First-principles data

formula, symmetry, theory, net magnetic moment μ [Bohr magnetons per atom]
Li₂ZnB₂, R3̄m, r2SCAN, 0.0